DFT results

(100) monoclinic Nb1 S2 Sn1 surface (space group P2$_{1}$/c)
functional: r2SCAN+rVV10
E$_{surf}$: 0.2 J m⁻²

Hf2CuZnGe2 (space group Immm)
functional: r²SCAN
average volume per atom: 16 Å³ per atom

orthorhombic Ge1 Mg1 P2 (space group Pna2$_{1}$)
functional: a search for surface states (r2SCAN)
remark: may differ on a face or cut of like energy
calculated extent of unoccupied surface states into the band gap: 0.21 eV
calculated extent of occupied surface states into the band gap: 0.00 eV
calculated total extent of surface states into the band gap: 0.21 eV

HfV4O12 (space group R3c)
functional: HSE
calculated energy gap: 3.4 eV

Ba5In2Hf2O11F2 (space group I4/mmm)
functional: r²SCAN
calculated direct band gap: 3.53 eV

Cs2Ge2SiO7 (space group C2), (001) surface
functional: r2SCAN+rVV10
E$_{vac}$ − E$_{VBM}$: 5.3 eV

AuSnF9 (space group P-3)
functional: r2SCAN+rVV10
ΔH$_{f}$: -1.7 eV/atom

trigonal Al1 Au3 Hf4 N2 (space group P-3m1)
functional: r²SCAN
net magnetic moment μ: 0.0 Bohr magnetons per atom

orthorhombic Hf3 O6 Ta1 (space group Cmm2)
functional: r²SCAN
average volume per atom: 11 Å³ per atom

(130) orthorhombic Ge1 O1 Th1 surface (space group Pmmm)
functional: r²SCAN
remark: on (130), N next to Th, H to Ge and Th
energy barrier for NH$_{3}$ dissociation from the molecularly adsorbed state (r²SCAN): 0.74 eV
r2SCAN transition-state energy for NH$_{3}$ dissociation: -0.29 eV

ZrSn2N4 (space group Imma), (100) surface
functional: r2SCAN+rVV10
remark: may be polar
E$_{surf}$: 1.9 J m⁻²

(110) monoclinic Cu1 O3 V1 surface (space group C2/c)
functional: r2SCAN+U
H$_{2}$O adsorption energy at a metal or metalloid cation site: -0.49 eV
CO adsorption energy at a metal or metalloid cation site: -1.20 eV
cation-site adsorption energy of CO relative to that of H$_{2}$O: -0.72 eV

V4Ga2C3 (space group P63/mmc)
functional: r²SCAN
ρ: 6.24 g cm⁻³
energy relative to competing phases: -3 meV atom⁻¹
crystal binding energy relative to isolated atoms: 5.79 eV/atom
D(E$_{F}$): 0.38 per eV per atom

triclinic H1 In2 K6 N1 S5 (space group P1)
functional: r2SCAN+rVV10
E$_{ST}$ (hole): 0.50 eV
depth of the in-gap state of the self-trapped hole: 1.39 eV

(331) cubic Al1 Mg1 Pd2 surface (space group Fm-3m)
functional: r²SCAN
work function Φ: 4.2 eV

rhombohedral B1 Y1 (space group R-3m)
functional: r2SCAN+D4
ρ: 4.85 g cm⁻³
energy relative to competing phases: 67 meV atom⁻¹
D(E$_{F}$): 0.83 per eV per atom

CuAu-type NiPt, compare: elements
functional: LDA
V$_{LDA}$: 12.45 Å³ per atom
LDA-calculated formation enthalpy ΔH$_{f}$ at 0 K: -0.078 eV/atom
maximum local magnetic moment (LDA): 0.29 μ_B
experiment: Pt0.5Ni0.5 (alloy, Fm-3m): formation enthalpy = -9.264 kJ/mol (298 K, solid solution, from solid Pt and Ni)

rhombohedral Mo2 O1 S3 (space group R3m)
functional: r²SCAN
calculated direct band gap: 1.75 eV

rhombohedral Mg1 Si2 Te6 Y1 (space group R3)
functional: r2SCAN+rVV10
ΔH$_{f}$: -0.6 eV/atom

La6Cu5Sb8 (space group I-4)
functional: r²SCAN
average volume per atom: 25 Å³ per atom

LiCd2InS4 (space group P2/m), element: H
functional: the filling of voids (a learned potential's choice of filling)
hydrogen atoms accommodated per host formula unit: 2

LiUO3Cl (space group Imma)
functional: r2SCAN+D4
ρ: 4.93 g cm⁻³

orthorhombic Al2 Ca1 Cu2 Li1 (space group Cmmm)
functional: GGA-PBEsol
K$_{0}$: 59 GPa

tetragonal Cr2 O6 Pt1 (space group P4$_{2}$/mnm)
functional: r²SCAN
net magnetic moment μ: 0.4 Bohr magnetons per atom

orthorhombic C2 Mo1 N2 W1 Zr4 (space group Pmma)
functional: r²SCAN
net magnetic moment μ: 0.0 Bohr magnetons per atom

triclinic Bi30 Cr1 Gd1 S8 Se40 (space group P1)
functional: r2SCAN+rVV10
ρ: 6.95 g cm⁻³
energy relative to competing phases: 104 meV atom⁻¹
crystal binding energy relative to isolated atoms: 3.13 eV/atom

(110) cubic Co2 Fe1 Si1 surface (space group F-43m)
functional: RPBE
energy of oxygen adsorption with the revised Perdew–Burke–Ernzerhof (RPBE) functional: -0.12 eV
energy of carbon adsorption with the revised Perdew–Burke–Ernzerhof (RPBE) functional: 1.59 eV
difference in energy of adsorption (C minus O) at the GGA-RPBE level: 1.70 eV

orthorhombic Ca3 Cd1 O4 (space group Cmmm)
functional: r2SCAN+rVV10
ρ: 4.59 g cm⁻³
energy relative to competing phases: 1 meV atom⁻¹
crystal binding energy relative to isolated atoms: 5.22 eV/atom

(20-21) hexagonal Ge1 Ni6 P2 surface (space group P-62m), spin-paired calculation
functional: r²SCAN
E$_{surf}$: 1.4 J m⁻²

cubic Al6 Be4 O12 S1 (space group I-43m)
functional: r²SCAN
ρ: 2.76 g cm⁻³
energy relative to competing phases: 151 meV atom⁻¹
crystal binding energy relative to isolated atoms: 6.12 eV/atom

monoclinic Ge1 N3 Sc3 (space group P2$_{1}$/m)
functional: r²SCAN
K$_{0}$: 122 GPa

(0001) Mn5Si3-type Y$_{5}$Si$_{3}$ surface
functional: r²SCAN
remark: on (0001), next to Y
energy barrier for H$_{2}$ dissociation from the molecularly adsorbed state (r²SCAN): 0.00 eV
r2SCAN transition-state energy for H$_{2}$ dissociation: -0.15 eV